{"compound": "HfW3Si4", "space_group": "#25", "method": "PBE", "N(E) within ~0.2 eV of E_F [states/eV per atom]": 0.410}
{"compound": "TiSi", "space_group": "#65", "system": "-3% uniaxial strain along [001], other dimensions held", "method": "PBE", "N(E) within ~0.2 eV of E_F [states/eV per atom]": 0.536}
{"compound": "Ni2MnTl", "space_group": "#225", "method": "PBE", "N(E) within ~0.2 eV of E_F [states/eV per atom]": 0.703, "mean carrier speed at the Fermi energy [10⁵ m/s]": 4.549, "spin polarization P close to the Fermi level [%]": -33.43, "Voigt–Reuss–Hill shear modulus [GPa]": 25.00, "modulus of elasticity (Hill average) [GPa]": 70.35, "c11 [GPa]": 132.9}
{"compound": "Pd2Ni2GeSi3", "space_group": "#6", "system": "-1.5% uniaxial strain along [001]", "method": "PBE", "N(E) within ~0.2 eV of E_F [states/eV per atom]": 0.321, "ΔE vs. the undeformed cell [meV atom⁻¹]": 1.013, "uniaxial normal stress (compression negative) [GPa]": -1.644}
{"compound": "Pd", "method": "LDA", "N(E) within ~0.2 eV of E_F [states/eV per atom]": 2.149, "mean carrier speed at the Fermi energy [10⁵ m/s]": 2.970}
{"compound": "A-type Pr2O3", "space_group": "P-3m1", "system": "+2% biaxial strain in the (10-10) plane, other dimensions held", "method": "PBE", "N(E) within ~0.2 eV of E_F [states/eV per atom]": 1.984, "spin polarization P close to the Fermi level [%]": 100, "largest single-site spin moment (m_max) [μB]": 1.883, "ΔE vs. the undeformed cell [meV atom⁻¹]": 8.749, "mean in-plane stress (negative in compression) [GPa]": 4.564}
{"compound": "TiW", "space_group": "#156", "method": "PBE", "N(E) within ~0.2 eV of E_F [states/eV per atom]": 1.336}
{"compound": "Ba2BiNbO6", "space_group": "#123", "method": "r²SCAN", "N(E) within ~0.2 eV of E_F [states/eV per atom]": 0.125}